Ba3CaCo2Na2N2 [Fmmm, orthorhombic] by r2SCAN => mean distance from Ca to its 2 nearest neighbours 2.783 Å
Ba2SrCaP2O [Immm, orthorhombic] by HSE06 => mean distance from Ca to its 2 nearest neighbours 2.343 Å